Simulation summary

Task: estimate the r2SCAN+rVV10 result for a free-standing (111) slab of polar orthorhombic (Pca21) Hf₀.₅Zr₀.₅O₂ with 8 cation layers (polar axis c, Hf and Zr in alternate planes, with 1 × (OH⁻ added on the positive face and H⁺ added on the negative face) per 45 Å² cell) (remark: not checked against measurements; sensitive to the arrangement of H; the k-mesh can miss a band edge).
Answer: bulk-referenced electron affinity (positive polarization face) 2.54 eV and bulk-referenced electron affinity (negative polarization face) 1.75 eV

Task: estimate the one-shot HSE06 on r2SCAN+rVV10 orbitals and geometries result for a free-standing (001) film of 6 cation layers cut from tetragonal (P42/nmc) HfO2 (indexed on a 3.6 × 3.6 × 5.2 Å cell, 2×1 cell, bare) (remark: not checked against measurements; it may have no barrier to the lower form; only metastable; the k-mesh can miss a band edge).
Answer: electron affinity from the bulk CBM, averaged over both surfaces 2.67 eV

Task: estimate the r2SCAN+rVV10 result for an unsupported 8-cation-layer ZrO₂ (010) slab cleaved from the antipolar Pbca phase (indexed on a 10.1 × 5.3 × 5.1 Å cell, bare) (remark: not checked against measurements; the k-mesh can miss a band edge).
Answer: electron affinity from the bulk CBM, averaged over both surfaces 4.58 eV